Calculated properties

Calculations on ordered In0.6Ga0.4P0.8As0.2 (010) (Imm2) (8.1 Å thin film) with LDA yield an electron affinity of 4.14 eV.
With PBE+D3(BJ), we obtain for beta-Zn2BaAs2 (101) (11.7 Å thin film) an electron affinity of 4.00 eV.
Calculations on indium orthoniobate (001) (P2/c) (7.8 Å thin film) with HSE06@PBE yield an electron affinity of 3.54 eV.
With r2SCAN+rVV10, we obtain for the (0001) surface of rhombohedral LaOF (R-3m) (13.4 Å film) an electron affinity of 1.39 eV.
With PBEsol, we obtain for Ge5Si2C (11-20) (P3m1) (3.8 Å thin film) an electron affinity of 4.39 eV.
With PBE+D3(BJ), we obtain for ordered In0.5Ga0.5P0.5Sb0.5 (11-20) (R3m) (4.2 Å thin film) an electron affinity of 3.67 eV.
Calculations on ordered Sn0.5Si0.5O2 (010) (Cmmm) (15.9 Å thin film) with LDA yield an electron affinity of 5.75 eV.
Calculations on disilver selenide (010) (Cmcm) (3.9 Å thin film) with PBEsol yield an electron affinity of 3.81 eV.
Calculations on the (110) surface of zinc-blende SiGe (F-43m) (9.8 Å film, hydrogen-capped) with LDA yield an electron affinity of 3.64 eV.
With PBEsol, we obtain for BSbO4 (100) (I-4) (4.8 Å thin film) an electron affinity of 2.98 eV.
Calculations on a two-dimensional (2D) nanosheet of WSeTe (P-3m1) (2-layer) with rev-vdW-DF2 yield an electron affinity of 4.30 eV.
Calculations on a (010) slab of rubidium calcium hafnium selenide Rb2CaHfSe4 (C2/m) (4.0 Å thin film) with LDA yield an electron affinity of 2.67 eV.
Calculations on the (100) surface of YAl2N3 (P21/m) (11.1 Å film) with r2SCAN yield an electron affinity of 2.56 eV.
With PBE, we obtain for a neutral sulfur antisite on the selenium site in a sheet of ordered SnSe0.5S1.5 (supercell of 36 atoms) an electron affinity of 5.28 eV.
Calculations on ordered CdS0.5Se0.5 (11-20) (P3m1) (6.3 Å thin film) with PBEsol yield an electron affinity of 4.07 eV.
Calculations on alpha-cristobalite silicon(IV) oxide (001) (P4_12_12) (7.1 Å thin film) with PBE yield an electron affinity of 4.62 eV. Measurements on SiO2 (phase not stated) find an electron affinity of 0.9 eV.
With PBE+D3, we obtain for the (10-10) surface of Ga3PAs2 (P63mc) (3.4 Å film) an electron affinity of 3.32 eV.
With vdW-DF2, we obtain for chalcopyrite In0.5Ga0.5P (110) (6.0 Å thin film) an electron affinity of 4.79 eV.
Calculations on Mg3STe2 (11-20) (P-3m1) (8.0 Å thin film) with HSE06 yield an electron affinity of 3.50 eV.
With PBE+D3(BJ), we obtain for a two-dimensional (2D) nanosheet of ordered WS1.5Se0.5 (Cm) (2-layer) (remark: doubtful) an electron affinity of 3.73 eV.
Calculations on a zinc dopant on a gallium site in a sheet of gallium monosulfide (sublattice concentration 1/18) with PBEsol (remark: doubtful) yield an electron affinity of 5.84 eV.
Calculations on a two-dimensional (2D) nanosheet of GST-124 (R3m) (2-layer) with RPBE (remark: doubtful) yield an electron affinity of 4.82 eV.
With revPBE, we obtain for a two-dimensional (2D) nanosheet of indium gallium aluminum telluride In2GaAl3Te6 (remark: doubtful) an electron affinity of 3.39 eV.
Calculations on a (110) slab of vacancy-ordered double perovskite cesium hexabromoplatinate(IV) (Fm-3m) (11.7 Å thin film) with PBE yield an electron affinity of 4.91 eV.